Calculated properties

Zr3CoAu5Al3 [Imm2, #44] | N12 | ΔEf: -0.5 eV/atom
Sb4SeS [P-1, #2] | MS0 (remark: doubtful: it includes the strain energy of another functional's geometry) | ΔEf: 0.0 eV/atom
Ca2Au3Ga [Pmm2] | HSE06 hybrid DFT | ΔEf: -0.7 eV/atom
Sn6GeSi3 [R3m] | PET-OMAD-S (machine-learned potential) | ΔEf: 0.1 eV/atom
Co2PdSn4 [R-3m, #166] | MACE-MPA-0 (machine-learned potential) | ΔEf: -0.2 eV/atom
CdIn2HfO6 [R3, #146] | WC (remark: doubtful: it includes the strain energy of another functional's geometry) | ΔEf: -2.0 eV/atom
AgAuSn2 [P4/mmm, #123] | SCAN+rVV10 | ΔEf: 0.1 eV/atom
NbW3MoC5 [P3m1] | r2SCAN meta-GGA | ΔEf: -0.2 eV/atom